First-principles data

DFT (LDA) gives the neutral molybdenum vacancy in TaMoS3Se (space group P3m1, no. 156) (periodic cell with 24 atoms) an electronic density of states near the Fermi level (within about 0.4 eV) of 0.631 states/eV per atom.
DFT (LDA) predicts that As substituting for Se in ZrTiS3Se (space group P3m1) (1 in 4) has an electronic density of states near the Fermi level (within about 0.4 eV) of 0.353 states/eV per atom.